Computed values

hydroxylated α-Al₂O₃ (0001) facet with bridge-bonded OH at a surface concentration of 15.3/nm², surface O atom (bonded to 2 Al, and to Zr of the adsorbate; accepting an H bond from O; level with the adsorbate-free surface's top heavy atom) beside the adsorbed product of the step O-H* + Zr(NEtMe)4 → O-Zr(NEtMe)3* + HNEtMe, adsorption density 0.73 nm⁻² by r²SCAN+rVV10 (remark: the product may have lower forms) => minimum O–Al bond length 1.79 angstrom, longest O–Al bond 1.88 angstrom, O–Zr(ads) bond length 2.07 angstrom, H-bond distance as acceptor, measured to the H on the donor O 2.13 angstrom